First-principles data

BaSr(O<sub>2</sub>)<sub>2</sub> (No. 12), (010)-oriented surface, BaSr(O2)2 termination above BaSr(O2)2 | DFT (r2SCAN) | energy of occupied surface states above the valence band maximum: 0.29 eV | mean in-plane tensile surface stress: 1.4 N/m
beta-Zr<sub>2</sub>N<sub>2</sub>S | DFT (r2SCAN) | convex hull distance ΔE<sub>hull</sub>: 0.0 meV per atom | E<sub>coh</sub> per atom: 6.77 eV/atom | density: 5.52 g cm⁻³